N2 O2 Pt1 (#166); MS2 (remark: doubtful: it includes the strain energy of another functional's geometry); enthalpy of formation: -0.32 eV atom⁻¹
Ta4Pt3 (P6/mmm); TPSS; enthalpy of formation: -0.46 eV atom⁻¹
PdSi2 (Fm-3m); hybrid DFT (HSE06) (remark: doubtful: it includes the strain energy of another functional's geometry); enthalpy of formation: -0.22 eV atom⁻¹
ordered CaCuSb$_{0.25}$As$_{0.75}$ (#107); DFT (r2SCAN); enthalpy of formation: -0.82 eV atom⁻¹
Cu1 In2 Pd3 (#123); r2SCAN-L; enthalpy of formation: -0.40 eV atom⁻¹
Mg1 Ti1 (#187); MACE-MPA-0 (machine-learned potential); enthalpy of formation: 0.07 eV atom⁻¹
ordered Cd$_{0.2}$Hg$_{0.4}$Zn$_{0.4}$S (#44); DFT (r2SCAN); enthalpy of formation: -0.64 eV atom⁻¹
ordered W$_{0.5}$Mo$_{0.5}$Rh (#123); hybrid DFT (HSE06) (remark: doubtful: it includes the strain energy of another functional's geometry); enthalpy of formation: -0.23 eV atom⁻¹
Ba3SnO (Imma); DFT (r2SCAN); enthalpy of formation: -1.63 eV atom⁻¹
F2 Sr2 Te1 (#139); DFT (r2SCAN); enthalpy of formation: -3.36 eV atom⁻¹
Ag1 Ba1 Ga1 Ge2 (#119); r2SCAN+SOC; enthalpy of formation: -0.39 eV atom⁻¹
Ni5 Ti1 (#65); r2SCAN+rVV10; enthalpy of formation: -0.26 eV atom⁻¹
Ga2 Se4 Zn1 (#111); DFT (PBEsol); enthalpy of formation: -0.61 eV atom⁻¹
Ti2Ir2Rh3Pt (Fmmm); BLYP (remark: doubtful: it includes the strain energy of another functional's geometry); enthalpy of formation: -0.66 eV atom⁻¹
Br4 Cl2 Cs5 Rb1 (#12); DFT (LDA) (remark: doubtful: it includes the strain energy of another functional's geometry); enthalpy of formation: -2.02 eV atom⁻¹
Pt1 S1 Se3 Sn1 (#156); rVV10; enthalpy of formation: -0.37 eV atom⁻¹
C1 Nb1 Zr1 (#189); DFT (r2SCAN); enthalpy of formation: -0.16 eV atom⁻¹
Y2AgP2O (C2/m); DFT (PBEsol); enthalpy of formation: -1.72 eV atom⁻¹
ordered LaGaTe$_{0.5}$Se$_{1.5}$ (#6); r2SCAN+SOC; enthalpy of formation: -1.51 eV atom⁻¹
Al3 Ca3 Ga2 Zn1 (#189); TM (remark: doubtful: it includes the strain energy of another functional's geometry); enthalpy of formation: -0.34 eV atom⁻¹
Mg1 O6 Ru1 Si2 (#12); hybrid DFT (HSE06); enthalpy of formation: -2.09 eV atom⁻¹
Be1 Cd1 Se1 Te1 (#24); DFT (PBEsol); enthalpy of formation: -0.48 eV atom⁻¹
Co1 Ga1 Hf1 Ru1 (#216); hybrid DFT (HSE06); enthalpy of formation: -0.60 eV atom⁻¹
Ge1 Pb1 Pt10 (#2); hybrid DFT (HSE06); enthalpy of formation: -0.17 eV atom⁻¹